First-principles data

Q: What does HSE12 give for MgCd$_{3}$Se$_{2}$Te$_{2}$ (Amm2, No. 38)?
A: The bulk modulus is 45 GPa.

Task: estimate the PET-OMAD-S (machine-learned potential) result for 4H-SiC.
Answer: bulk modulus 213 GPa
In experiments on it, the bulk modulus is 220 GPa (4H, 300 K).

Task: estimate the BEEF-vdW result for Hf$_{3}$ZrIr$_{4}$As$_{4}$ (P$\bar{4}$3m, No. 215).
Answer: bulk modulus 155 GPa

Task: estimate the PET-OMat-S (machine-learned potential) result for ordered ScTe$_{0.5}$Se$_{1.5}$ (P1, No. 1).
Answer: bulk modulus 34 GPa

Task: estimate the MACE-MPA-0 (machine-learned potential) result for Pb$_{3}$SiO$_{6}$ (R$\bar{3}$, No. 148).
Answer: bulk modulus 130 GPa

Q: What does PBEsol give for Na$_{2}$LiAs (P6$_{3}$/mmc, No. 194)?
A: The bulk modulus is 27 GPa.

Task: estimate the HSE06 result for MgInGa$_{4}$Se$_{8}$ (F$\bar{4}$3m, No. 216).
Answer: bulk modulus 62 GPa

Q: What does PBEsol give for In$_{2}$Ga$_{3}$As$_{4}$Bi (I$\bar{4}$m2, No. 119)?
A: The bulk modulus is 56 GPa.